Calculated properties

We ran r2SCAN on HSE06 geometries on O$_{\mathrm{i}}$–Al$_{\mathrm{Ga}}$ in indium gallium zinc oxide (InGaZnO$_{4}$) [P2/m] (Ga and Zn ordered in rows, charge +1, spin 1/2, about Cs symmetry, nucleus: In with 6 O at 2.16 to 2.24 Å, 4.62 Å from the atom with the most spin) and found that its quadrupole coupling eQVzz/h of ¹¹⁵In is 176 MHz and its net spin on the atom (in its Voronoi cell) is -0.001 electrons.

When Hf on Ru's site at the prismatic ⟨a⟩ edge dislocation in Ru [P63/mmc] (Burgers vector 1/3⟨11-20⟩, line along [0001], glide plane (1-100), one defect per 8.5 Å of line) is calculated with GGA-PBEsol, the distance from Hf to its nearest atom (at the core) is 2.69 Å, the Löwdin charge of Hf (at the core) is 0.12 e, the distance of its best site from the core's centre is 1.6 Å and the excess Voronoi volume of its best site in the clean core is 21.2 %.

We ran r2SCAN on HSE06 geometries on Sc$_{\mathrm{Si}}$ in α-quartz SiO$_{2}$ [P3$_{2}$21] (charge 0, spin 1/2, about C1 symmetry, nucleus: O with 2 Si at 1.60 to 1.63 Å, 2.52 Å from the atom with the most spin) (remark: HSE06, which gave the structure, may spread the hole too far; in a test radical the isotropic part was over 25% off the all-electron value) and found that its isotropic ¹⁷O hyperfine coupling a is -8.92 MHz and its axial ¹⁷O hyperfine coupling b (A∥ = a + 2b) is -17.3 MHz.

When the reaction [C4H10O3Si]H* + Ru(EtCp)2 → [C4H10O3Si]Ru(EtCp)* + EtCpH (Ru(EtCp)2 = bis(ethylcyclopentadienyl)ruthenium) at a full inhibitor layer of butyltrihydroxysilane (bound by Si(nBu)(OH)3 → SiC4H11O3* + ½ H2; 5.6 per nm²) on bare TiN(100) slab (at a gas pressure of 10 Pa, in a 1.78 nm² simulation cell) is calculated with transition-state theory on optB88-vdW//r2SCAN+rVV10 (remark: not checked against measurements; from a constrained structure, not a true saddle; its electronic state is in doubt; with estimated vibrations), the Arrhenius activation energy of the reaction from the adsorbed state (250 °C) is 8.66 eV and the log10 of the rate constant of the reaction from the adsorbed state in s⁻¹ (250 °C) is -69.9.

When B$_{\mathrm{i}}$ in Si-I (spin magnetic moments of 1 and 0 μB in charge states 0 and -1, respectively) is calculated with HSE (remark: one charge is never the lowest (negative U); such values missed their lab check), the relaxation energy (charge 0, from the geometry of charge -1) is 0.25 eV, the Huang Rhys factor (charge 0, from the geometry of charge -1) is 12, the effective phonon energy (charge 0, along the 0/-1 configuration coordinate) is 22 meV, the relaxation energy (charge -1, from the geometry of charge 0) is 0.24 eV, the Huang Rhys factor (charge -1, from the geometry of charge 0) is 11 and the effective phonon energy (charge -1, along the 0/-1 configuration coordinate) is 21 meV.

We ran RPBE-D3//r2SCAN+rVV10 on WF$_{6}$(ads) on bare monoclinic-phase HfO$_{2}$(001) (0.95 intact molecules per nm²) (remark: not checked against measurements; the surface is metastable, as it has a lower form; at best metastable, as a reacted form is lower in r2SCAN+rVV10; a bond of the surface opens) and found that its adsorption energy (negative if bound) is -2.17 eV.

When the reaction Rh(cyclo[CCH2CH2CHCHCH2CH2CH])(acac)* → Rh(acac)* + cyclo[CCH2CH2CHCHCH2CH2CH]* on Rh(211) (acac: acetylacetonate) is calculated with rev-vdW-DF2 (remark: this method missed its lab check; the barrier may be far too high, as the path may not begin at the reactant's lowest pose; DFT didn't follow the whole path), the activation barrier from the adsorbed reactant is 0.85 eV.

We ran HSE06 ΔSCF on r2SCAN+rVV10 geometries on a Cl atom (in Cl5Si2; bonded to Si; accepting an H bond from O; Cl-Si 2.19 Å; one of 3 alike) of the adsorbed product of the step O-H* + Si2Cl6 → O-Si(SiCl3)Cl2* + HCl (SiCl3 = trichlorosilyl) on hydroxylated α-Al$_{2}$O$_{3}$(0001) termination with 15.3 μ-OH/nm² (adsorbed at a surface density of 0.73 × 10¹⁴ per cm²) (remark: not checked against measurements; the product may have lower forms) and found that its core-level Cl 2p3/2 binding-energy shift (relative to Cl bonded to Si in gaseous Si2Cl6) is -4.06 eV.